DFT results

Sr6NiAu2 (space group R-3, no. 148) by DFT-r2SCAN -> absolute value of the spin moment μ_S at the Ni site (SOC included) 0.18 Bohr magnetons, net spin magnetic moment including spin–orbit interaction 0.10 μB per formula unit
TiAu3Zn2 (space group P4/mmm, no. 123) by DFT-r2SCAN -> formation energy -0.33 eV per atom
Ba2FeSbS5 (space group Pnma, no. 62) by r²SCAN+rVV10 -> Sb 5p PDOS per atom integrated over occupied states 2.4, S 3p PDOS per atom integrated over occupied states 5.0, mean energy of the filled sulfur 3p states measured from the valence band edge -2.21 eV
Sc4AgAu2Zn (space group R-3m, no. 166) by DFT-r2SCAN -> Sc 3d PDOS per atom integrated over occupied states 1.9, Sc 3d-band center vs. E_F (occupied states) -2.09 eV, Ag 4d PDOS per atom integrated over occupied states 9.7, Ag 4d-band center vs. E_F (occupied states) -5.47 eV, Au 5d PDOS per atom integrated over occupied states 9.6, Au 5d-band center vs. E_F (occupied states) -5.24 eV
LiPbUCl6 (space group P-31c, no. 163) by r²SCAN+U -> mean Li Bader volume 3.8 Å³, mean Pb Bader volume 24.8 Å³, mean U Bader volume 21.8 Å³, mean Cl Bader volume 33.7 Å³
C6H4Cl2CuN2 (space group P2_1/c, no. 14) by r²SCAN+rVV10 shifted to the HSE06 gap -> static refractive index n(0) 1.78, ε_∞ 3.16, n at 589 nm 1.82, long-wavelength birefringence 0.297, Δn(589 nm) 0.320, Abbe coefficient 23
BiMnSe2Br (space group Pnma, no. 62) by r²SCAN+rVV10 -> shear modulus of elasticity 22.9 GPa, Young's modulus E 57.9 GPa, Poisson's ratio (μ) 0.26, crystallographic density D_x 6.53 g cm⁻³, bulk modulus under hydrostatic loading 40.3 GPa, Ranganathan–Ostoja-Starzewski anisotropy index 0.23
PaNpN2Se (space group I4mm, no. 107) by DFT-r2SCAN -> distance between the nearest protactinium and nitrogen atoms 2.20 Å, distance between the nearest neptunium and nitrogen atoms 2.34 Å, distance between the nearest protactinium and selenium atoms 3.35 Å
La3RhIn2Al3 (space group P-62m, no. 189) by DFT-r2SCAN -> mean Bader charge on lanthanum atoms 1.32 e, mean Bader charge on rhodium atoms -2.03 e, mean Bader charge on indium atoms -1.27 e, mean Bader charge on aluminum atoms 0.21 e
Mn2Fe21B6 (space group Fm-3m) by DFT-r2SCAN -> Mn 3d PDOS per atom integrated over occupied states 5.4, Mn 3d-band center vs. E_F (occupied states) -3.76 eV, Fe 3d PDOS per atom integrated over occupied states 6.7, Fe 3d-band center vs. E_F (occupied states) -2.77 eV, B 2p PDOS per atom integrated over occupied states 2.9, B 2p-band center vs. E_F (occupied states) -4.40 eV
(H3O)Ag(HSO4)2 (space group P2_1/c, no. 14) by r²SCAN+rVV10 -> elastic modulus c46 -1.5 GPa
Tm2(C2O4)3·6H2O (space group P-1, no. 2) by r²SCAN+rVV10 -> electron effective mass 6.70 m0
Y2AlGe3 (space group Pnma, no. 62) by DFT-r2SCAN -> formation energy -0.71 eV per atom
Na2Sr2Tl (space group I4/mmm) by DFT-r2SCAN -> mean Bader charge on sodium atoms 0.17 e, mean Bader charge on strontium atoms 1.06 e, mean Bader charge on thallium atoms -2.46 e
SrAgAu2Ge (space group Imm2, no. 44) by DFT-r2SCAN -> real part of the dielectric constant at a wavelength of 633 nm -4.4, imaginary permittivity ε″ at 633 nm 15
MgPd6Bi (space group P4/mmm, no. 123) by DFT-r2SCAN (remark: metallic, and in good metals electrons carry most of the heat) -> electronic contribution to the thermal conductivity at 300 K (Wiedemann–Franz law) 39 W/m-K, B/G 3.36, longitudinal sound velocity 4.26 km/s, transverse acoustic velocity 1.97 km/s, Debye velocity 2.22 km/s, Debye temperature 261 K, minimum lattice thermal conductivity κ_min 0.71 W/m-K